Calculated properties

transition-state theory on r2SCAN+rVV10 with PBEsol's prefactor run on Mn_1 on Pd(111) (remark: this method missed its lab check on barriers; the slab's magnetism may be an artefact) finished: rate per path of hopping in the easiest direction (25 °C) = 2.5e+10 s⁻¹, rate per path of hopping in the easiest direction (100 °C) = 6.2e+10 s⁻¹
rev-vdW-DF2 run on Ru(Me-amd)2(CO)2 adsorbed on Ru(0001) precovered with 13.2 Al per nm², 1.59 nm² cell, Me-amd: N,N'-dimethylacetamidinate (remark: this method missed its lab check on clean surfaces; the search may have missed a lower arrangement of the layer; the clean surface was searched harder than the layer; it binds differently on the clean surface) finished: change in adsorption energy from the clean surface (positive if weaker) = 2.89 eV
r2SCAN+rVV10 run on a-SiOCN (11 at.% H, Si40O40N18C10H14 supercell), reaction Si-N + CH3OH → Si-OCH3 + H-N of one molecule with one Si-N bond, at one 1.74 Å bond picked as typical, with the attacked Si bonded to 2 O and 2 N, and the leaving N to 3 Si at angles of 107° and 124° to the bond (remark: the glass is a bond-switching model) finished: calculated gap of the cell at Γ (before the molecule comes) = 4.34 eV, calculated gap of the cell at Γ (with the molecule beside it, before it reacts) = 4.34 eV, calculated gap of the cell at Γ (at the transition state) = 4.31 eV, calculated gap of the cell at Γ (in the product) = 4.24 eV
DFT-r2SCAN run on beta-Ga2O3 (space group C2/m), F on O's site next to a vacancy of Ga, on the Ga site with 4 O neighbours at a mean 1.84 Å and the O site with 3 Ga neighbours at a mean 1.91 Å, net spin 1 μB at charge -1 and 0 μB at charge -2, in a metastable form at charge -2 (remark: such energies were too low in their lab check) finished: vertical emission energy if radiative (electron capture at charge -1) = 0.49 eV, vertical photoionization energy (electron release from charge -2) = 2.51 eV
r2SCAN on r2SCAN+rVV10 geometries run on Hf in place of Zn at the 180° domain wall on (21-30) in wurtzite ZnO, an IDB* with a kink every 2½ cells, whose step moves those kinks, charge +2, one defect per 89 Å² of wall (remark: not checked against measurements; uncorrected for its images' field, which can attract the wall) finished: binding energy to the wall (positive if they attract) = 0.289 eV, size of its energy difference between the two domains = 0.000 eV
transition-state theory on PBEsol with r2SCAN+rVV10's prefactor run on one adsorbed Au atom on a (111)-oriented Al substrate compressed by 3% along both in-plane directions (remark: not checked against measurements; the prefactor is assumed, and may be tenfold off) finished: rate per path of exchange with a surface atom (25 °C) = 1500 s⁻¹, rate per path of exchange with a surface atom (100 °C) = 92000 s⁻¹, rate per path of exchange with a surface atom (250 °C) = 1e+07 s⁻¹, rate per path of exchange with a surface atom (400 °C) = 1.4e+08 s⁻¹
r2SCAN+rVV10 run on a shorted capacitor of wurtzite AlN (0001) between RhAl(110) electrodes, 8 cation planes thick, CsCl-type RhAl strained to fit the film, abrupt single-domain model, polarized from bottom to top, with one N moved from the film's outermost layer into the electrode at the top interface, one per 83 Å², neutral cell (remark: not checked against measurements; the electrode is strained by up to 6.4%) finished: energy to move that N into the electrode = 4.61 eV, number of electrons that the defect gives the bottom electrode's own atoms (Bader) = -0.11, number of electrons that the defect gives the top electrode's own atoms (Bader) = -0.96, Bader charge of the moved N = -1.94 e, depth of the moved N past the electrode's first metal plane = 2.14 Å
r2SCAN ΔSCF on r2SCAN+rVV10 geometries run on pristine Mo(110), N atom (bonded to 2 C and Si, and to Mo of the surface; one of 2 alike) of intact adsorbed SiH2(NEt2)2, coverage 0.65 per nm² (remark: not checked against measurements; at best metastable, as a reacted form is lower) finished: core-level N 1s binding-energy shift (relative to N bonded to 2 C and Si in gaseous SiH2(NEt2)2, after adding the adsorbate-free surface's work function) = -0.12 eV, initial-state part of the N 1s shift (relative to N bonded to 2 C and Si in gaseous SiH2(NEt2)2, after adding the adsorbate-free surface's work function) = 2.39 eV, final-state (screening) part of the N 1s shift (relative to N bonded to 2 C and Si in gaseous SiH2(NEt2)2, after adding the adsorbate-free surface's work function) = -2.51 eV
HISS run on a Si vacancy near the interface of SiO2 on the polar faces of 4H-SiC (model 4), 6.4 Å into the 4H-SiC from interface 2, the C face, (000-1), of 4H-SiC against SiO2, at a site bonded to 4 C (remark: one site in one model; the defect moves or rebonds away from this site; the same calculation in HSE06 missed its lab check) finished: transition level above valence band of 4H-SiC (+2/+1) = 1.40 eV
optB86b-vdW on r2SCAN geometries run on AlTi2N (space group P6_3/mmc), migration of the Mn interstitial finished: magnetic moment of Mn (at the transition state) = 2.15 μB
LAK ΔSCF on r2SCAN geometries run on W(001)/orthorhombic Hf0.5Zr0.5O2/W(001) stack with 6.0 extra O atoms per nm², Zr atom (bonded to 6 O at 2.04 to 2.25 Å; 3.4 Å from the defect's centre; 3.1 Å into the orthorhombic Hf0.5Zr0.5O2 from the electrode's outer plane that the polarization points towards) at C on O's site (in the electrode's outer plane that the polarization points towards) in a stack (remark: atoms' shifts narrowly missed their lab check; one small model of the interface; the stack has a lower, rebuilt form; atoms move off their sites; a final state screened by an electron from the metal, up to 1 eV under the poorly screened one; the oxide's binding energies are probably too high) finished: difference of the Zr 3d binding energy from that of gaseous ZrF4 (the solid's counted from the Fermi level, and the gas's from the vacuum level) = -9.18 eV
LAK on r2SCAN geometries run on In2O3:I (Ia-3, 4.17% of O sites, [I] = 1.9×10²¹ cm⁻³), periodic array of neutral dopants, at the undoped r2SCAN lattice, no spin-orbit coupling (remark: the same calculation in HSE06 missed its lab check) finished: calculated change in the band gap on doping (between the host-like band edges) = 0.164 eV
harmonic transition-state theory on RPBE//rev-vdW-DF2 run on Co(CO)4* → Co(CO)3* + CO* on the Co/Si-terminated CoSi(100) surface with 20.5 preadsorbed Co atoms/nm², 1.17 nm² cell (remark: an adsorbed state may be short-lived; it may split as it lands; may be too fast, as any rise to the separated fragments isn't counted) finished: log10 of the forward rate constant in s⁻¹ (200 °C) = 12.5, log10 of the forward rate constant in s⁻¹ (300 °C) = 12.6, log10 of the forward rate constant in s⁻¹ (400 °C) = 12.6
PBEsol ΔSCF on r2SCAN+rVV10 geometries run on hydroxylated wurtzite ZnO(0001) (5.6 bridging OH/nm²), surface Zn atom (bonded to 3 O, and to Cl of the adsorbate; 1.3 Å below the adsorbate-free surface's top heavy atom) beside reacted SiHCl3 (split into Cl2HSi (on O) and Cl (on Zn)), coverage 0.92 per nm² (remark: its lab check passed, but had no case like this; the slab has an unscreened polarization field; the slab's own field lowers the top's lines by roughly 0.2 eV against the substrate's; other products may be lower) finished: core-level Zn 2p3/2 binding-energy shift (relative to the substrate's own line) = 0.02 eV
rev-vdW-DF2 run on dissociation of adsorbed Si(CH3)(CHCH2) into adsorbed SiCHCH2 and CH3 on Al/Cu-terminated η2-CuAl(001) (axis setting b < c < a) (remark: this method missed its lab check) finished: activation barrier from the adsorbed reactant = 1.01 eV
HISS run on antiferrodistortive TiSrO3, missing Ti atom (v_Ti), net spin 0 μB at charge -2 and 1 μB at charge -3, in a metastable form at charge -2 (remark: one charge is never the lowest (negative U); depends on the cell's size; may include a distortion of the host itself) finished: mass-weighted displacement ΔQ between the charge states (-2/-3) = 5.54 amu^½ Å, largest displacement of an atom between the charge states (-2/-3) = 1.04 Å
RPBE//rev-vdW-DF2 run on breakdown of CH3N(CH3)NH already adsorbed on Hf/N-terminated HfN(100) into N(CH3)2* and NH* (remark: not checked against measurements) finished: reaction energy (each species adsorbed separately) = -1.46 eV
ωB97M-V//r2SCAN+rVV10 run on MoO2Cl2 on clean GaSb(110), coverage 0.63 per nm², intact (remark: the same calculation in r2SCAN+rVV10 missed its lab check) finished: adsorption energy (negative if bound) = -1.23 eV
transition-state theory on HSE06-D3(BJ)//r2SCAN+rVV10 with a ωB97M-V cluster correction run on amorphous-phase SiO2, θ(F) = 4.1 nm⁻², etch step (*O)3SiF + Cl(g) → (*O)2SiClF + *O• (Cl• breaking the Si-O back bond, from the Si side), at a site where one Si atom starts bonded to F at 1.56, O at 1.61, O at 1.62, O at 1.63 Å, 1.45 nm² cell (remark: r2SCAN+rVV10 missed its lab check on barriers; one patch of a glass that a learned potential made; one site of one small amorphous model; semilocal DFT tends to lower or remove radicals' barriers; the surface is metastable, as it has a lower form; without the halogen atom's spin-orbit coupling) finished: log10 of the rate of crossing the barrier in s⁻¹ (from the gas at 1 Torr, per free site, 25 °C) = -15.1, log10 of the rate of crossing the barrier in s⁻¹ (from the gas at 1 Torr, per free site, 250 °C) = -7.0, log10 of the rate of crossing the barrier in s⁻¹ (from the gas at 1 Torr, per free site, 600 °C) = -2.6
DFT-r2SCAN run on Mn substituting for Si at the coincidence interface of tetragonal WSi2(110) with Si-terminated 3C-SiC(111), one solute atom per 0.71 nm², matched at 4:9 surface cells, rotated by 0.2°, SiC strained by -1.7% and -2.5% (remark: this method missed its lab check; an idealized interface, with no sites tried inside the SiC; may not be fully relaxed) finished: Rice-Wang change in the work of separation per solute atom (negative if embrittling) (solute on the WSi2 fracture surface) = -0.47 eV, change in the work of separation per area (solute on the WSi2 fracture surface) = -0.11 J/m²
RPBE run on Ni at an Al site of the [001] Σ5 (310) symmetric tilt grain boundary in θ-CuAl2, one solute atom per 0.91 nm² (remark: not checked against measurements) finished: segregation energy from a substitutional site in bulk CuAl2 (negative if bound) (most stable site) = -0.91 eV
harmonic transition-state theory on rev-vdW-DF2 run on surface reaction Al(CH3)2F_ads → Al(CH3)F_ads + CH3_ads over Pt(111) (remark: this method missed its lab check on barriers; a bond is so stretched that an adsorbate may be little more than its pieces; further bonds break past the saddle) finished: log10 of the forward rate constant in s⁻¹ (200 °C) = 11.9, log10 of the forward rate constant in s⁻¹ (300 °C) = 12.0, log10 of the forward rate constant in s⁻¹ (400 °C) = 12.1, log10 of the backward rate constant in s⁻¹ (300 °C, per site at unit coverages) = 7.2
DFT-r2SCAN run on amorphous In-Ga mixed oxide with a molar In-to-Ga ratio of 2:1, O atom (bonded to 2 In and 1 Ga; 3.87 Å from the defect) (the lower in shift of 2 such) at interstitial H (charge +1; as a hydroxyl; nearest metals In at 2.5 Å, In at 2.6 Å, In at 2.7 Å, In at 2.7 Å and Ga at 3.2 Å) (remark: not checked against measurements; a learned potential made the glass; without the cell's charged background, about 0.2 eV higher per unit of positive charge; with the core hole its sign may differ) finished: initial-state O 1s binding-energy shift (relative to its element's mean in the defect-free film) = 0.14 eV, initial-state O 1s binding-energy shift (relative to the same atom without the defect) = 0.07 eV
r2SCAN ΔSCF on HSE06 geometries run on orthorhombic Hf0.5Zr0.5O2(100) slab supported on non-crystalline SiO2, Si atom (bonded to 4 O at 1.57 to 1.68 Å; 2.8 Å from the defect's centre; 1.0 Å into the amorphous SiO2 from the interface) at an O vacancy with added F (charge +1; 0.4 Å into the orthorhombic Hf0.5Zr0.5O2 from the interface) in a stack (remark: atoms' shifts narrowly missed their lab check; one small model of the interface; the alloy is an ordered stand-in; the frozen core made Si's shifts 12% too large in test molecules) finished: core-level Si 2p binding-energy shift (relative to the same atom without the defect) = 0.54 eV
PBEsol ΔSCF on r2SCAN+rVV10 geometries run on bare In0.5Ga0.5As(110), surface In atom (bonded to 2 As, and to F and Cl of the adsorbate; 0.7 Å below the adsorbate-free surface's top heavy atom) beside reacted ClF3 (split into Cl (on As and In), F (on Ga), F (on In) and F (on Ga and In)), coverage 0.69 per nm² (remark: its lab check passed, but had no case like this; the alloy is an ordered stand-in; other products may be lower) finished: core-level In 3d5/2 binding-energy shift (relative to the substrate's own line) = 0.51 eV
r2SCAN+rVV10 with HSE06 band edges run on rhombohedral Bi2Te3 (space group R-3m), Na in an interstitial position (Na_i), with the pure elements as reservoirs (remark: a lower state may be missing; not checked against measurements) finished: formation energy with Fermi level in mid gap = -1.27 eV, most stable charge with Fermi level in mid gap = 1 e
HISS run on Si_Ga near the a-HfO2/a-InGa3Zn2O8 interface, 0.6 Å into the amorphous InGa3Zn2O8 from interface 2, at a site bonded to 4 O (remark: one site in one model; shallow levels aren't counted) finished: stable charge across the gap of amorphous InGa3Zn2O8 = 1 e
ωB97M-V//ωB97X-D3(BJ) run on gaseous BMe3(SMe2), name: (dimethyl sulfide)trimethylboron (remark: not checked against measurements; the ion is at best metastable; a dipole-bound anion wouldn't show in this basis) finished: adiabatic electron affinity (the anion is in loosely held pieces) = -0.12 eV
DFT-r2SCAN run on InAs (space group F-43m), under a constant hydrostatic pressure of 8 GPa, in tension along [111], other stresses relaxed, stress and strain counted from the hydrostatic state (remark: on a k-mesh that may miss the band edges) finished: calculated band gap (at 0% tensile strain) = 0.66 eV, calculated band gap (at 1% tensile strain) = 0.60 eV, calculated band gap (at 2.5% tensile strain) = 0.48 eV, calculated band gap (at 5% tensile strain) = 0.25 eV, calculated band gap (at 7.5% tensile strain) = 0.00 eV, calculated band gap (at 10% tensile strain) = 0.00 eV
r2SCAN+rVV10 run on Si substituting for Co at the coincidence interface of B20 CoSi(001) with two sheets of graphene, one antisite atom per 0.77 nm², matched at 4:15 surface cells, rotated by 15°, graphene strained by 0.8% and -3% (remark: not checked against measurements; an idealized interface, with no sites tried inside the graphene; r2SCAN probably overstates its magnetism; may not be fully relaxed; the host has moments that may be an artifact; the interface was relaxed in a higher electronic state) finished: free-surface segregation energy from a substitutional site in bulk CoSi (negative if bound) (antisite atom on the CoSi fracture surface) = -2.13 eV
harmonic transition-state theory on rev-vdW-DF2 run on the reaction MoBr4* + H* → MoBr3* + HBr* on Mo/N-terminated β-Mo2N(001) (remark: this method missed its lab check on barriers; the program warned about an electronic state; close to its periodic image, so may depend on the cell's size; a much lower path may exist; the path's real top is probably higher; probably too high; only an estimate, as no saddle converged; a reactant or product has no intact minimum) finished: log10 of the forward rate constant in s⁻¹ (200 °C, per site at unit coverages) = -15.1, log10 of the forward rate constant in s⁻¹ (300 °C, per site at unit coverages) = -9.8, log10 of the forward rate constant in s⁻¹ (400 °C, per site at unit coverages) = -6.1
binary-encounter-Bethe (BEB) theory on G0W0 levels//ωB97X-D3(BJ) run on gaseous Al(dmae), name: (2-dimethylaminoethoxo)aluminium (remark: not checked against measurements) finished: electron-impact ionization rate coefficient (Maxwellian electrons, kT = 2 eV) = 1.3e-15 m³/s, electron-impact ionization rate coefficient (Maxwellian electrons, kT = 3 eV) = 7.1e-15 m³/s, electron-impact ionization rate coefficient (Maxwellian electrons, kT = 5 eV) = 3.4e-14 m³/s, electron-impact ionization rate coefficient (Maxwellian electrons, kT = 10 eV) = 1.5e-13 m³/s